Simulation summary

Within LDA on r2SCAN+rVV10 geometries, an unsupported (001) thin film of β-phase (C2/m) Ga2O3 with a thickness of 6 cation layers (2×1 slab with H2O adsorbed on both sides, 4 per 37 Å² on each, indexed to a 12.2 × 3.0 × 5.8 Å cell) (remark: not checked against measurements) is found to have an energy relative to the bulk β (C2/m) phase and free H2O at 0 K of -255.6 meV per cation.